First-principles data

compound	symmetry	system	method	remark	result
Ti4Cd3	P6/mmm	at the lattice parameters of Ti4In3	DFT (r2SCAN)	-	DOS within ~0.2 eV of EF 0.875 states/eV per atom; spin polarisation in the vicinity of the Fermi level -7.26 %; maximum local spin moment 0.900 μ_B
ordered ZnS0.25Se0.75	P3m1	biaxially strained by -1.5% in the (0001) plane	DFT (r2SCAN)	without LO-TO splitting	highest phonon wavenumber at q = 0 (without LO–TO splitting) 320 1/cm
In4Al2NP5	Pm	-	MACE-MPA-0 (machine-learned potential)	without LO-TO splitting	highest phonon wavenumber at q = 0 (without LO–TO splitting) 452 1/cm
Ag9Pt	P4/mmm	-	PET-OMat-S (machine-learned potential)	-	c44 37.73 GPa; Poisson's ratio (Voigt–Reuss–Hill average) 0.378; longitudinal sound velocity vl (polycrystalline) 3.444 km s⁻¹; S-wave velocity of the polycrystalline material 1.525 km s⁻¹; Debye temperature from elastic wave velocities 197.3 K
Ta2Si	P-3m1	-	HISS	-	cell volume per atom 17.4 Å^3/atom
Cd3Be3Se5Te	P3m1	-	PET-MAD-S 1.6 (machine-learned potential)	-	lowest optical-branch frequency at the BZ center (negative for an imaginary mode) 24.07 1/cm
MgCd2HgSe4	I-42m	-2.4% biaxial strain in the (001) plane	DFT (r2SCAN)	-	lowest optical-branch frequency at the BZ center (negative for an imaginary mode) 31.14 1/cm
GaAl2N3	C222	-	PET-OMAD-S (machine-learned potential)	without LO-TO splitting	highest phonon wavenumber at q = 0 (without LO–TO splitting) 756 1/cm